When cubic NbN (space group Fm-3m) (stretched along [100], otherwise unconstrained) is calculated with r²SCAN (remark: in r2SCAN the structure is unstable, or nearly so, even before it's strained), the length of the most stretched Nb–N bond at 12.5% tensile strain is 2.481 angstrom and the length of the most stretched Nb–N bond at 15% tensile strain is 2.536 angstrom.